We ran DFT-r2SCAN on K₃Mn₂O₈ (space group #166) (remark: the magnetic order is undecided) and found that its largest atomic moment is 0.42 μB, its magnetisation is 0.06 T and its lead of parallel spins over the best other order is 3 meV per magnetic atom. We ran r2SCAN+U on K₂FeIO₆ (space group #166) and found that its largest atomic moment is 4.03 μB, its magnetisation is 0.00 T and its lead of parallel spins over the best other order is -50 meV per magnetic atom. We ran r2SCAN+U on Ni12Fe11TiO32 (space group R-3m) (remark: the magnetic order is undecided) and found that its largest atomic moment is 3.93 μB, its magnetisation is 0.08 T, its size of the spin polarisation at Fermi level is 100 % and its lead of parallel spins over the best other order is -156 meV per magnetic atom. When FeThI₅Br (space group #1) is calculated with r2SCAN+U+rVV10, the largest atomic moment is 3.64 μB, the magnetisation is 0.00 T and the lead of parallel spins over the best other order is -1 meV per magnetic atom. We ran DFT-r2SCAN on Eu₂HBr₄ (space group #166) and found that its largest atomic moment is 6.94 μB, its magnetisation is 0.81 T and its lead of parallel spins over the best other order is 2 meV per magnetic atom. We ran r2SCAN+U on AlMoO3 (space group R32) and found that its largest atomic moment is 1.59 μB, its magnetisation is 0.00 T and its lead of parallel spins over the best other order is -413 meV per magnetic atom. When Ca₅Fe₃O₁₀ (space group #123) is calculated with DFT-r2SCAN, the largest atomic moment is 3.53 μB, the magnetisation is 0.00 T, the size of the spin polarisation at Fermi level is 0.0 % and the lead of parallel spins over the best other order is -92 meV per magnetic atom. We ran DFT-r2SCAN on Th₂PuO₆ (space group #164) and found that its largest atomic moment is 3.64 μB and its magnetisation is 0.00 T.